Q: What does PET-OMAD-S (machine-learned potential) give for anti-Ruddlesden-Popper Ca4P2O (remark: without LO-TO splitting)?
A: The maximum zone-center phonon frequency (no LO-TO splitting) is 461 1/cm.